Computed values

formula	symmetry	functional	stiffness matrix element C44 [GPa]	Poisson's ratio ν_H in the Hill approximation	speed of sound (longitudinal, polycrystalline) [km/s]	polycrystalline shear wave velocity [km/s]	Debye characteristic temperature from elastic data [K]
tetragonal intermetallic Li₈Zn	I4/mmm, tetragonal	PET-OMat-S (machine-learned potential)	12.56	0.282	4.813	2.651	334.1
hexagonal intermetallic NbMnAl	P6₃/mmc, hexagonal	MACE-MPA-0 (machine-learned potential)	33.45	0.347	5.481	2.652	358.0
tetragonal VW₄Si₃ (vanadium tungsten silicide)	I4/mcm, tetragonal	PET-OMAD-S (machine-learned potential)	114.0	0.284	5.709	3.137	433.6
AuMg5Ga4	R-3m	PET-MAD-S 1.6 (machine-learned potential)	30.08	0.322	4.019	2.061	257.7